interstitial H near the a-SiO₂/a-InGaZnO₄ interface (4.1 Å into the amorphous SiO2 from interface 2, bonded to 1 O at charge +1, bonded to 1 Si at charge -1) was studied in r2SCAN meta-GGA (remark: one site in one model; one charge is only metastable; the same calculation in HSE06 missed its lab check), where its transition level above valence band of amorphous InGaZnO4 (+1/0) equals 3.72 eV.